{"compound": "ZrS2", "system": "sheet, two layers, parallel, S over Zr", "method": "HSEsol", "electron affinity (EA) [eV]": 5.30}
{"compound": "ZrSeTe", "system": "sheet, two layers, turned 180°, Te over a hollow", "method": "r2SCAN meta-GGA", "remark": "doubtful", "electron affinity (EA) [eV]": 5.24}
{"compound": "HfSSe", "system": "2D form, bilayer, 0° twist, S atop S", "method": "PBE0@PBE", "remark": "doubtful", "electron affinity (EA) [eV]": 4.43}
{"compound": "Bi2Se2Te", "system": "2D form, parallel bilayer, Se-on-Bi stacking", "method": "PBE0@PBE", "electron affinity (EA) [eV]": 4.26}
{"compound": "Ga2TeSe", "system": "2D form, parallel bilayer, Te-on-Se stacking", "method": "r2SCAN+D3(BJ)", "remark": "doubtful", "electron affinity (EA) [eV]": 4.36}
{"compound": "PtSSe", "system": "2D form, bilayer, 180° twist, Se on top of Se", "method": "DFT-LDA", "remark": "doubtful", "electron affinity (EA) [eV]": 5.44}
{"compound": "Bi2Te3", "system": "2D form, parallel bilayer, Te-on-Bi stacking", "method": "HSE06@PBE", "electron affinity (EA) [eV]": 4.13}
{"compound": "Ga2SeS", "system": "2D form, parallel-stacked bilayer with S in the hollow position", "method": "DFT-LDA", "remark": "doubtful", "electron affinity (EA) [eV]": 4.18}